formula; space group; functional; calculated band gap [eV]
Li₂SiF₆; P2₁2₁2; hybrid DFT (HSE06); 11.03